According to LC-ωPBE-D3(BJ)/SMD//B3LYP-D4 with no outer waters, the aqueous conversion of [Zn(C3H4N2)3(H2O)3]²⁺ (octahedral, singlet, ligand bound by 3 ring N, protonated at ring N ×3) to [Zn(C3H4N2)3(H2O)2]²⁺ (trigonal bipyramidal, singlet, ligand bound by 3 ring N, protonated at ring N ×3) (balanced by liquid water; ligand, in any protonation state: imidazole) (remark: not checked against measurements) has a standard Gibbs free energy change at 25 °C of -22.3 kJ mol⁻¹.
According to RPBE, a single Sn adatom on a clean WC(0001) slab terminated by W (remark: the same calculation in r2SCAN+rVV10 missed its lab check on metal adatoms) has a ΔE_ads from the free atom (negative = exothermic) of -3.413 eV.
According to HSE06 on r²SCAN geometries, a Ga atom (bonded to 5 O; 3.43 Å from the defect) at interstitial H (charge -1; as H on metal; nearest metals Ga at 1.5 Å, Ga at 2.6 Å, Ga at 2.8 Å, Ga at 3.4 Å and Zn at 3.4 Å) in In-Ga-Zn oxide (amorphous, 1:2:1 metal atomic ratio) (remark: such values missed their lab check; a learned potential made the glass; usually not the lowest form at this charge; includes a lasting rearrangement of the glass) has a C_Q(⁷¹Ga) of 9.9 MHz.
At the hybrid DFT (HSE06) level, a chromium dopant on a lead site (Cr_Pb) in rhombohedral ordered PbZr0.5Ti0.5O3 (space group No. 160) (Wyckoff 3a site with 9 O neighbours, mean distance 2.77 Å, chemical potentials set to the elemental phases) (remark: a lower state may be missing; a hybrid suits this metal reservoir poorly; not checked against measurements) shows a formation energy in the -2 charge state with the Fermi level at the valence band maximum of 5.86 eV.
According to HSE06 + one-dimensional multiphonon theory, the lithium-lithium pair (Li_Zn–Li_Zn) in monoclinic Ga1 In1 O4 Zn1 (space group No. 10) (cation-ordered structure, total magnetic moment 1 μB for q = +1 and 0 μB for q = 0) (remark: the carrier changes its orbital on the way; from an extrapolated curve; such values missed their lab check badly, and real capture can be far faster) has a direct multiphonon hole capture cross-section at room temperature, charge state 0 of 6.1e-18 cm², a direct multiphonon hole capture cross-section at 150 K, charge state 0 of 4.2e-19 cm², a direct multiphonon hole capture cross-section at 450 K, charge state 0 of 1.8e-17 cm², a hole trapping coefficient at room temperature via direct multiphonon emission, trap charge state 0 prior to capture of 5e-11 cm³/s and an Ea(σp) near 300 K, q = 0 before capture of 0.08 eV.
According to r²SCAN ΔSCF on r²SCAN+rVV10 geometries, an F atom (bonded to Cl, and to Ti of the surface; one of 2 alike) of intact adsorbed ClF3 on clean anatase TiO2(101) (0.86 nm⁻² coverage) (remark: not checked against measurements; at best metastable, as a reacted form is lower; less sure, as electrons probably drifted into a level that the hole pulls down) has a F 1s core-level shift vs. gas-phase ClF3 (F bonded to Cl, F–Cl bond length 1.71 Å) of -1.83 eV and a final-state (screening) part of the F 1s shift (relative to F bonded to Cl in gaseous ClF3, F-Cl 1.71 Å) of -2.25 eV.
At the HSE06 on r²SCAN geometries level, an O atom (bonded to 3 Ga; 3.28 Å from the defect) at interstitial H (charge -1; as a hydroxyl; nearest metals Ga at 2.3 Å, Ga at 2.6 Å, In at 2.7 Å, Ga at 2.8 Å and Ga at 3.1 Å) in amorphous InGaO_x (In/Ga = 1/5) (remark: such values missed their lab check; a learned potential made the glass; metals trap two of the electrons, and in HSE06 such forms are almost never as stable as charge +1) shows a nuclear quadrupole coupling constant C_Q of ¹⁷O of 4.93 MHz.
According to r²SCAN with HSE06 band edges, a tantalum interstitial (Ta_i) in cubic Sc2O3 (space group No. 206) (under the most favourable growth conditions for the dopant, Δμ_Ta = 0 eV relative to the elemental phase) (remark: a lower state may be missing; not checked against measurements) has a formation energy in the +2 charge state with the Fermi level at the valence band maximum of -2.01 eV, a formation energy in the +1 charge state with the Fermi level at the valence band maximum of 1.75 eV, a formation energy in the 0 charge state with the Fermi level at the valence band maximum of 5.88 eV and a formation energy in the -1 charge state with the Fermi level at the valence band maximum of 10.79 eV.
At the r²SCAN+rVV10 on rev-vdW-DF2 geometries level, an ordered monolayer of the phosphonic acid C7H9O3P (R-PO(OH)2 → RPO3H* + H*, R = benzyl, H* on a surface anion) on bare AlN(10-10) (4.32 molecules per nm², 2 per cell) (remark: this kind of calculation missed its lab check; such changes were mostly too negative; protons moved, so the layer isn't quite the equation's product; the molecules pull a cation off the surface, and may etch it) shows a coating-induced work function change Δφ from the vacuum level shift under flat-band conditions of 0.31 eV.
At the DFT (r2SCAN) level, the chlorine-magnesium pair (Cl_C–Mg_Si) in 4H-SiC (space group No. 186) (most stable geometry for each charge state) (remark: not checked against measurements) shows a lowest principal value of the force dipole tensor at defect charge q = -1, Fermi level at the top of the valence band (positive when it dilates the crystal) of 18.8 eV, a second-largest principal value of the elastic dipole tensor Pij at q = -1 with the Fermi level at the valence band edge (positive sign for expansion) of 27.3 eV and a largest principal value of the elastic dipole tensor in charge state -1 with the Fermi level at the VBM (positive for lattice expansion) of 30.0 eV.
At the hybrid DFT (HSE06) level, the magnesium-copper pair (Mg_Si–Cu_i) in quartz (SiO2) (space group No. 154) (+2 charge state, S = 3/2, symmetry close to C1) shows a total spin population on the Cu atoms of 0.77 electrons, a total spin population on the Mg atoms of 0.00 electrons, a total spin population on the O atoms of 2.26 electrons and a total spin population on the Si atoms of -0.02 electrons.
At the transition-state theory on r²SCAN+rVV10 level, the reaction Si-O + H2S → Si-SH + H-O of one molecule with one Si-O bond in amorphous fluorinated silicon oxide (SiOF) with 7 at.% fluorine (simulation cell Si36F8O68) (attack on Si bonded to 4 O, cleaving one typical 1.61 Å bond to O that bridges 2 Si at 168°) (remark: not checked against measurements; the glass is a bond-switching model; may be several orders of magnitude too high; rough, as the saddle's unstable mode wasn't resolved; no tunnelling or back reaction) shows a log10 of the reaction rate constant k in s⁻¹ at 25 °C, starting from the molecular precursor state beside the bond of -22.0 and a log10 of the number of reactions per bond per second at 25 °C when equilibrated with the gas at 1 bar of -33.3.
According to DFT (r2SCAN), an O atom (bonded to 2 Ga and 1 Zn; 3.76 Å from the defect) at an O vacancy holding two H (charge +2; as one H on metal and a hydroxyl; the missing O was bonded to 3 Ga; nearest metals Ga at 1.8 Å, Ga at 2.0 Å, Ga at 2.2 Å, Ga at 3.1 Å and Zn at 3.6 Å) in amorphous GaZnO_x (Ga/Zn = 5/1) (remark: such values missed their lab check; a learned potential made the glass; the sign means little, as η is near 1) has a nuclear quadrupole coupling constant C_Q of ¹⁷O of -5.34 MHz and a quadrupole asymmetry parameter η of 0.99.
According to transition-state theory with Eckart tunneling on PBE0-D3(BJ)//ωB97X-D3(BJ), the gas-phase formation of Ti(CH3)2Br2 and Al(CH3)2Br from Ti(CH3)Br3 and Al(CH3)3 via ligand exchange (remark: not checked against measurements; a lower saddle may exist; overstated, as the saddle lies below the reactants) has a log₁₀[k∞(100 °C)/(cm³ molec⁻¹ s⁻¹)] of -15.3, a log₁₀[k∞(200 °C)/(cm³ molec⁻¹ s⁻¹)] of -15.3, a log₁₀[k∞(300 °C)/(cm³ molec⁻¹ s⁻¹)] of -15.3 and a log₁₀[k∞(400 °C)/(cm³ molec⁻¹ s⁻¹)] of -15.2.
At the DFT-PBEsol level, the band of the symmetric N-H stretch of weakly hydrogen-bonded NH2 bonded to Hf and Si (one mode per cell) at the reacting site after the step N-H* + HfBr4 → N-HfBr3* + HBr on (0001) face of beta-Si3N4 carrying 6.0 NH2 sites and 6.0 NH sites per nm² (1.5 nm² per periodic cell) (remark: not checked against measurements; the product may have lower forms) shows an IIR per cell (E ⊥ surface) of 1.7 km/mol.
According to r²SCAN with semicore states, the 54 Zn atoms in amorphous In-Zn oxide (In:Zn = 1:3) (defect-free, quenched sample 6) (remark: such values missed their lab check; a learned potential made the glass) has an absolute zinc-67 quadrupolar coupling C_Q averaged over all zinc atoms of 22.1 MHz, a ⁶⁷Zn QCC C_Q (mean magnitude over the 49 atoms with oxygen coordination number 4) of 20.7 MHz and a ⁶⁷Zn QCC C_Q (mean magnitude over the 3 atoms with oxygen coordination number 5) of 22.6 MHz.
According to ωB97M-V/C-PCM//B3LYP-D4, the aqueous cleavage of the Si-N bond of Si(NH2)F2-NHSiH3 (a cluster model of silicon nitride) by HF with H3PO4 (3 further explicit waters, etchant at 1 mol/L, its parts already together, associative path) (remark: this method missed its lab check; the change with temperature is unreliable; probably overstates the barrier, as another protonated group would leave first; ωB97M-V's Si-N barriers are far below those from measured etch rates) has a log10 k (Eyring, per bond, k in s⁻¹, 80 °C, 1 M preassociated etchant) of -0.2 and a log10 k (Eyring, per bond, k in s⁻¹, 160 °C, 1 M preassociated etchant) of 2.4.
At the DFT (r2SCAN) level, tetragonal Sn (space group No. 141) (β-tin type, [001] shear on (110), remaining stresses relaxed to zero) (remark: past the first instability in r2SCAN) shows a deformation energy (10.5% strain in shear) of 23.6 meV per atom, a deformation energy (12.2% strain in shear) of 30.5 meV per atom, a deformation energy (14% strain in shear) of 37.5 meV per atom and a deformation energy (17.5% strain in shear) of 49.9 meV per atom.
At the hybrid DFT (HSE06) level, the silicon-silicon pair (Si_Al–Si_Al) in sapphire (Al2O3) (charge +1, spin 1/2, about C1 symmetry, nucleus: O with 3 Al at 1.81 to 1.91 Å, 2.29 Å from the atom with the most spin) (remark: this charge is never the stable one) shows an integrated p spin density inside the atomic PAW sphere of 0.060 electrons.
At the PBEsol on HSE06 geometries level, interstitial Ir in monoclinic HfO2 (space group P21/c) (charge 0, spin 1/2, about C1 symmetry, nucleus: O with 1 Ir at 2.07 Å and 3 Hf at 2.15 to 2.20 Å, 2.07 Å from the atom with the most spin) (remark: this charge is never the stable one) shows a ¹⁷O hyperfine coupling (Axx + Ayy + Azz)/3 of -8.61 MHz, an anisotropic ¹⁷O hyperfine coupling constant b (A∥ = a + 2b) of -1.60 MHz, a nuclear quadrupole coupling constant of ¹⁷O of -4.89 MHz and a spin-up minus spin-down electron count in the atom's Voronoi cell of 0.011 electrons.
According to LAK ΔSCF on r²SCAN geometries, an O atom (of a hydroxyl; neighbours Ga at 2.10 Å (which has 5 O), Zn at 2.14 Å (5 O), In at 2.19 Å (6 O); H at 0.971 Å; 0.97 Å from the defect) at interstitial H (charge -1; as a hydroxyl; nearest metals Ga at 2.3 Å, Ga at 2.5 Å, Ga at 2.6 Å, Zn at 2.6 Å and In at 2.6 Å) in amorphous In-Ga-Zn oxide (In:Ga:Zn = 2:1:2) (remark: a learned potential made the glass; metals trap two of the electrons, and in HSE06 such forms are almost never as stable as charge +1; includes a lasting rearrangement of the glass; without the cell's charged background, about 0.2 eV higher per unit of positive charge) has an oxygen 1s core-level binding energy minus its mean value in the film without defects of 1.40 eV.
At the harmonic transition-state theory on RPBE//rev-vdW-DF2 level, the reaction SiH3SiH2* → SiH3* + SiH2* on Si-terminated Mo3Si(110) precovered with 5.9 O per nm² (1.35 nm² cell) (remark: the layer rearranges into a higher form than its reference, and a lower one may exist; an adsorbate has partly split) shows a decadic logarithm of the forward rate coefficient in s⁻¹ at 200 °C of 8.7, a decadic logarithm of the forward rate coefficient in s⁻¹ at 300 °C of 9.4 and a decadic logarithm of the forward rate coefficient in s⁻¹ at 400 °C of 10.0.
At the ωB97M-V/SMD//B3LYP-D4 level, the aqueous cleavage of the Si-C bond of Si(OSiH3)(OH)2-CH3 (a cluster model of a low-k organosilicate) by F⁻ with NH4⁺ (3 further explicit waters, etchant at 1 mol/L, its parts already together, associative path) (remark: this method missed its lab check) shows a relative Gibbs energy of the pre-reactive complex (25 °C, separated reactants as zero) of 19.4 kJ mol⁻¹, a Gibbs free energy change at 25 °C from the separated reactants to transition state 1 (Si-F bond-forming step) of 52.9 kJ mol⁻¹, a Gibbs free energy of the intermediate (adduct) relative to the separated reactants at 25 °C of 39.4 kJ mol⁻¹, a free energy of the second transition state (Si–C bond breaking and hydrogen transfer) relative to the isolated reactants at 25 °C of 164.4 kJ mol⁻¹ and a G(product complex) − G(separated reactants) at 25 °C of -66.8 kJ mol⁻¹.
According to DFT (r2SCAN), the nitrogen-vacancy–hydrogen complex near the interface of Si3N4-capped polar GaN (depth 5.1 Å in a-Si3N4 from interface 1 with the Ga face (0001) of GaN) (remark: one site in one model; the passivant doesn't stay bonded at the defect; includes a wider rearrangement of the stack; its rebonding leaves an atom further out short of a bond; its depth differs with its charge; the same calculation in HSE06 missed its lab check) has an energy of the +2/+1 transition level relative to the valence-band edge of GaN of 1.49 eV.